Simulation summary

When a two-dimensional structure of Bi2Te3 (in-plane εxx = εyy = +1.5%) is calculated with DFT (LDA), the computed E_gap is 0.85 eV. When PbBi2TiO6 (R32, No. 155) (at p = 6 GPa) is calculated with DFT-PBE, the computed E_gap is 0.89 eV. In the lab, unstrained MnSe (NaCl type, Fm-3m) shows a band gap of 2.5 eV. We ran PBE0 on NiAs-type MnSe (P63/mmc, No. 194) (biaxially strained by -2% in the (0001) plane) (remark: doubtful: the step to a band edge, which was taken from another method's bands, may not hold here) and found that its computed E_gap is 2.30 eV. We ran DFT-PBEsol on PbSO3 (P21/m, No. 11) (+2% strain applied along the [001] axis) and found that its computed E_gap is 3.22 eV.